Calculated properties

r2SCAN predicts that Ca3N2 in R-3m has a formation energy of -0.61 eV per atom. As measured, Ca3N2 (Ia-3) has a formation enthalpy of -431 kJ/mol (single crystal, 298 K).
r2SCAN predicts that Hf<sub>2</sub>GeO<sub>6</sub> in I4<sub>1</sub>/a has a density of 9.11 g/cm³, an energy above competing phases of 22 meV/atom and a cohesive energy of 6.87 eV/atom.
r²SCAN+rVV10 gives MnNiTe<sub>3</sub> in R-3 a density of 7.13 g/cm³, an energy above competing phases of 110 meV/atom, a cohesive energy of 3.44 eV/atom and a states at Fermi level of 0.56 per eV per atom.
r2SCAN gives GaLaCa<sub>2</sub>S<sub>5</sub> in Cmc2<sub>1</sub> a calculated band gap of 1.81 eV.